First-principles data

Within r2SCAN meta-GGA, the Au-Be compound Au$_4$Be$_3$ (I$\bar{4}$3d) is found to have a total magnetic moment per atom of 0.00 Bohr magnetons per atom.

A (210) slab of Sc-Pt-Al compound ScPtAl (Pnma) was studied in r2SCAN meta-GGA, where its surface energy γ equals 1.52 J/m2.

AgZn$_2$BO$_4$ (I$\bar{4}$2m) was studied in r2SCAN's bands fitted to HSE06's (with spin-orbit coupling), where its HSE06+SOC band gap of the bands used equals 2.09 eV.

Within AMSET without the carriers' screening of phonons (r2SCAN's bands fitted to HSE06's, with spin-orbit coupling), NaCu$_3$TiSe$_4$ (sodium copper titanium selenide) (Cm) is found to have a relative contribution of polar optical phonons to electron scattering in the pure crystal at 900 K of 96 %, a thermoelectric power factor (PF) anisotropy ratio, best/worst axis, with electron doping optimised for the best axis (AMSET, T = 900 K) of 14.1, a (S²σ)_max along the best-performing axis (n-type, T = 900 K, AMSET) of 5.1 μW/(cm K²), an n-type electrical conductivity from AMSET at a carrier density of 10¹⁹ cm⁻³ and T = 900 K of 1 S/cm and an electron drift mobility μ computed using AMSET at a carrier density of 10¹⁹ cm⁻³ and 900 K of 1 cm² V⁻¹ s⁻¹.

the Mg-V-Ru compound MgVRu$_2$ (Fm$\bar{3}$m) was studied in r2SCAN meta-GGA, where its total magnetic moment per atom equals 0.00 Bohr magnetons per atom.

clinopyroxene ZnSiO3 (C2/c) was studied in r2SCAN meta-GGA, where its density equals 4.24 g cm⁻³, its energy relative to competing phases equals 28 meV atom⁻¹ and its E$_{coh}$ equals 5.40 eV/atom. In the lab, ZnSiO3 (amorphous) shows a density of 3.86 g/cm³ (glass).

Within r2SCAN+rVV10, BaSr$_2$V$_2$O$_8$ (barium strontium vanadium oxide) (R$\bar{3}$m) is found to have a density of 4.84 g cm⁻³, an energy relative to competing phases of -1 meV atom⁻¹ and an E$_{coh}$ of 6.15 eV/atom.

La$_5$Sn$_3$O (lanthanum tin oxide) (I4/mcm) was studied in r2SCAN+rVV10, where its G equals 32 GPa and its E-modulus equals 78 GPa.

Within r2SCAN+rVV10, Hg$_2$TeI$_2$ (P2$_1$3) is found to have a theoretical band gap of 1.93 eV.

YAgTe$_2$ (yttrium silver telluride) (R3m) (temperature: 900, bands: hse06, carriers: holes, doping: 19) was studied in r2SCAN's bands fitted to HSE06's (with spin-orbit coupling), where its HSE06+SOC band gap of the bands used equals 1.03 eV.

Within r2SCAN meta-GGA, BiS$_2$ (bismuth disulfide) (C2/m) (carriers: holes, per-atom: 0.1) is found to have a superconducting T$_c$ at 0.1 holes/atom (r2SCAN) of 6.2 K, a r2SCAN-based critical temperature for superconductivity in anisotropic theory under p-type doping of 0.1 holes per atom of 6.6 K, an EPC constant λ at a p-type doping level of 0.1 holes/atom (r2SCAN) of 0.94 and a r2SCAN logarithmically averaged phonon energy ħω_log at a doping of 0.1 holes per atom of 8.7 meV.

Within HSE06 hybrid DFT, Ca$_6$HfS$_8$ (calcium hafnium sulfide) (Fm$\bar{3}$m) is found to have a frequency of the highest optical mode at Γ calculated with the HSE06 hybrid functional, neglecting LO–TO splitting of 312 cm⁻¹, a HSE06 integrated intensity of the strongest infrared band of 3284 km/mol per formula unit, a volume-normalized sum of all IR mode intensities calculated with HSE06 of 18.32 km/mol per Å³ and a HSE06-calculated ratio of the strongest infrared line's strength to the summed strength of all lines of 50 %.